Simulation summary

HSE06 (relaxed in HSE06) gives H interstitial defect in amorphous InGaZnO4, cooling rate = 270 K/ps (168-atom sample no. 7) (remark: a learned potential made the glass; not checked against measurements; the RPA puts such levels lower in energy) a transition level below conduction band (+1/-1, between each charge's most stable site, counting only the hydride at -1) of -0.84 eV and a transition level below conduction band (+1/-1, between each charge's most stable site) of -0.68 eV.